Calculated properties

Within rev-vdW-DF2//r2SCAN+rVV10, the reaction O-AlEt2* + O3 → O-AlEt(OOOEt)* (oxidant's insertion; following O-H* + AlEt3 → O-AlEt2* + C2H6; the grafted Al is bonded to one O and one OH of the surface) on α-cristobalite SiO2(101) surface with a single-silanol density of 4.9 nm⁻² (1.63 nm² cell) (remark: not checked against measurements; a barrierless path may exist; a lower path may exist; a spin crossing wasn't calculated; its electronic state is in doubt; one determinant describes ozone poorly) is found to have an apparent activation energy (TS relative to the separated reactants) of -1.04 eV and a reverse activation energy of 2.52 eV.